Simulation summary

Formula & Symmetry & Case & Method & Result & experimental value \\
\hline
trigonal Li23N8H & P3m1 & ion: Li, by: vacancy, directions: 3 & HSE06 (on a learned potential's structures, which DFT didn't relax again where its forces were small, with any size correction from that potential's own relaxations, and in HSE06's lattice) & E_m(V_Li) for 3D percolation (HSE06) 0.27 eV & - \\
monoclinic Zr2GeO6 & P2/c & - & r²SCAN & ρ 6.01 g cm⁻³; decomposition energy (negative if stable) 23 meV/atom; cohesive energy E_c 6.68 eV atom⁻¹ & - \\
tetragonal Rb2GeBr4 & P42/m & - & r²SCAN & average volume per atom 41.5 Å3/atom & - \\
monoclinic DyY3S6 (dysprosium yttrium sulfide) & P21/m & - & r2SCAN+rVV10 & average volume per atom 21.3 Å3/atom & - \\
La2GaAlO6 & R-3 & - & a fit to the RPA's screening (on r2SCAN's bands) & range-separation parameter μ 1.50 Å⁻¹ & - \\
tetragonal Lu2Ti2O5Se2 & I4/mmm & - & HSE & theoretical smallest valence-to-conduction band separation at the same k-point 1.22 eV & - \\
trigonal CuGeAsTe & P-3m1 & (0001) face & the study of adsorption in HSE06+D4 (starting from r2SCAN+rVV10's structures) & E_ads of COOH (HSE06+D4) -0.62 eV; E_ads of HCOO (HSE06+D4) -0.26 eV; ΔE_ad(COOH) − ΔE_ad(HCOO) from D4-corrected HSE06 -0.36 eV & - \\
Zn2Be2SeS3 & Pmn21 & - & r²SCAN & average volume per atom 17.6 Å3/atom & - \\
hexagonal PrPtSb (praseodymium platinum antimonide) & P-6m2 & (11-22) face & r²SCAN & surface energy γ 0.88 J m⁻² & - \\
SrHgTe2 & I4/mcm & - & r2SCAN+rVV10 & average volume per atom 30.7 Å3/atom & - \\
monoclinic Y4PoTe5 & Cm & - & the study of doping limits (r2SCAN+rVV10, against HSE06's band edges) & n-type dopability limit below the conduction-band minimum (CBM) -0.82 eV; p-type doping limit relative to the valence band maximum 0.25 eV & - \\
rutile OsO2 & - & non-spin-polarized & r²SCAN & ρ 11.59 g cm⁻³; cohesive energy E_c 5.65 eV atom⁻¹; density of states at the Fermi level 0.352 per eV per atom & OsO2 (P42/mnm): density 11.37 g/cm³ (294.55 K, brown form), cohesive energy 5.47 eV per atom (heats of formation) \\